LaPd2Ge2 (space group I4/mmm), La-site Sr (Sr_La), 1 in 5
functional: DFT-r2SCAN
density of states within about 0.4 eV of the Fermi level: 0.547 states/eV per atom

SrNi2As2 (space group I4/mmm), under +3% of biaxial strain in the (001) plane (on the ordered crystal's own axes)
functional: DFT-PBE
density of states within about 0.4 eV of the Fermi level: 0.596 states/eV per atom

C49 TiSi2 (space group Cmcm), neutral Si vacancy (8-fold site), 30-atom cell
functional: DFT-r2SCAN
density of states within about 0.4 eV of the Fermi level: 0.307 states/eV per atom

Ru3Pt (space group Pm-3m), neutral antisite Ru on the Pt sublattice (Ru_Pt), 32-atom cell
functional: TPSS
density of states within about 0.4 eV of the Fermi level: 1.024 states/eV per atom

bcc vanadium metal, neutral vacancy (Va_V), 32-atom cell
functional: DFT-PBEsol
density of states within about 0.4 eV of the Fermi level: 1.488 states/eV per atom

GeSi4C4Sn (space group P3m1)
functional: DFT (LDA)
density of states within about 0.4 eV of the Fermi level: 0.134 states/eV per atom

WMo2ReS8 (space group Imm2), S-site N (N_S) (site 4 of 4), 12.5% N
functional: optB88-vdW
density of states within about 0.4 eV of the Fermi level: 0.105 states/eV per atom

Pt2S3Te (space group P3m1), neutral S-on-Te antisite, 24-atom cell
functional: PBE+D3(BJ)
density of states within about 0.4 eV of the Fermi level: 0.220 states/eV per atom